Computed values

Cs2FeVS4 in Fddd by r²SCAN+rVV10 → effective electron mass in the a direction 0.65 m₀
CrO(PO4) in Pnma by r²SCAN+U → rate of change of the band gap with pressure -55.2 meV/GPa, calculated volume deformation potential of the band gap a_V 1.73 eV, calculated derivative of the smallest direct gap with respect to ln V 1.73 eV, logarithmic volume derivative of the magnetic moment -0.01, bulk modulus under hydrostatic loading 31.3 GPa
Mg1 P14 Sn1 in Pnma, #62 by DFT-r2SCAN → bulk modulus under hydrostatic loading 18.0 GPa
Ga1 Pd1 Y4 in C2/c, #15 by DFT-r2SCAN → plasma energy ħω_p 2.12 eV, rms electron group velocity at E_F 2.24 ×10⁵ m/s, bulk resistivity × electron mean free path 27.4 ×10⁻¹⁶ Ω m², ħω_p,min 1.60 eV, ω_p,max 2.89 eV, best-axis ρλ 16.3 ×10⁻¹⁶ Ω m²
ordered La4Sb2.5As0.5 in I-4, #82 by r²SCAN+rVV10 → modulus of rigidity (G) 30.0 GPa, Young's modulus 77.1 GPa, Poisson ratio 0.29, ρ_calc 6.75 g/cm3, bulk modulus under hydrostatic loading 60.1 GPa, A_U 0.31
Nb1 Si1 Zr1 in P4/nmm, #129 by DFT-r2SCAN → position of the reflectivity dip 600 nm, reflectivity at the dip wavelength 50 %
Cr1 N1 Nb1 in P4/nmm, #129 by DFT-r2SCAN → interband ε_2 at 3 eV 22, interband ε_2 at 5 eV 13
Eu1 Li1 O9 P3 in P-1, #2 by r²SCAN shifted to the HSE06 gap → static refractive index n(0) 1.60, electronic dielectric constant 2.57, refractive index at 589 nm 1.62, optical birefringence (λ → ∞) 0.033, birefringence at a wavelength of 589 nm 0.034, Abbe no. 58
S1 Sb2 Se2 in R-3m, #166 by r²SCAN+rVV10 → m* of holes parallel to the (001) plane 0.23 m₀, c-axis hole effective mass 0.14 m₀
La1 Rh1 Y1 in P21/c, #14 by DFT-r2SCAN → modulus of rigidity (G) 17.7 GPa, Young's modulus 48.0 GPa, Poisson ratio 0.36, ρ_calc 6.03 g/cm3, bulk modulus under hydrostatic loading 55.3 GPa, A_U 0.21
B2 F8 Pb1 in C2/m, #12 by DFT-r2SCAN → m_h* along b 1.9 m₀, hole effective mass at 13° from the normal to the ab plane 12 m₀, hole effective mass at 13° from the a axis 16 m₀
Ga2 Mn1 O8 Po1 in Cmmm, #65 by r²SCAN shifted to the HSE06 gap → calculated E_onset − E_g 0.43 eV, optical absorption edge at 10 μm⁻¹ (direct transitions only) 2.67 eV, direct absorption coefficient at 589 nm 6.5 per μm, theoretical maximum power conversion efficiency of a 0.5 μm thick solar cell from direct absorption 21.3 %